Simulation summary

1. Nb₂SrSe₆ [C2/m, no. 12]: DFT-r2SCAN (remark: doubtful) electron band mass 1.11 m0
2. Mg4GeSe5 [I4/m]: TASK electron band mass 0.15 m0
3. SnAs₂O₆F₂ [P-3m1, no. 164]: DFT-PBEsol electron band mass 0.42 m0
4. SrLiNaSiO₄ [I-4, no. 82]: optB88-vdW electron band mass 0.45 m0
5. ordered Cd₀.₂Hg₀.₈Te [R3m, no. 160]: HISS electron band mass 0.03 m0 [measured: Cd0.2Hg0.8Te (alloy, F-43m): electron mass 0.047 m_e (3.4e+18 carriers per cm³, 300 K, at Fermi level, degenerate n-type, transverse magnetic field thermopower)]
6. ScAsO₃ [R3m, no. 160]: DFT-PBEsol electron band mass 1.08 m0
7. NbAlO₄ [P2/c, no. 13]: DFT (LDA) electron band mass 1.36 m0
8. SnGeSTe [Pmn2₁, no. 31]: r²SCAN+rVV10 (remark: doubtful: two programs disagree under rVV10) electron band mass 0.43 m0
9. CsBiS2 [R-3m]: DFT-r2SCAN electron band mass 0.26 m0
10. Ga₅InP₃As₃ [P3m1, no. 156]: DFT-r2SCAN electron band mass 0.15 m0
11. HfTlCsF₆ [P312, no. 149]: vdW-DF3-opt2 electron band mass 1.30 m0
12. CaSc2ZrO6 [R-3]: vdW-DF-cx+U+SOC (remark: doubtful) electron band mass 1.63 m0
13. Cs₂O₈IBr [I-4m2, no. 119]: DFT-r2SCAN electron band mass 0.82 m0
14. half-Heusler CoTiSb, +1.5% (001) biaxial strain, out-of-plane dimension fixed: AM05 (remark: doubtful) electron band mass 2.25 m0
15. SnCaSe₂ [R-3m, no. 166]: DFT (LDA) electron band mass 0.19 m0
16. KNaCdS2 [I-4m2]: DFT (LDA) electron band mass 0.21 m0
17. RhKS₂ [R-3m, no. 166]: DFT-PBEsol electron band mass 0.38 m0
18. Ga2IClBr4 [P1]: r²SCAN+D3(BJ) electron band mass 0.95 m0
19. PtSrBaO₃ [C2/m, no. 12]: DFT-PBEsol (remark: doubtful) electron band mass 0.42 m0
20. AlIrF₆ [R-3, no. 148]: SCAN+rVV10 electron band mass 3.54 m0
21. Rb3NaCuI5 [Imm2]: r²SCAN+rVV10 electron band mass 0.31 m0
22. TlYGeI₆ [P312, no. 149]: mBEEF electron band mass 0.88 m0
23. Mg5NiO6 [C2/m]: DFT-HSE06 (remark: doubtful) electron band mass 4.35 m0
24. NbNaRb₂Se₄ [I-42m, no. 121]: HISS electron band mass 0.81 m0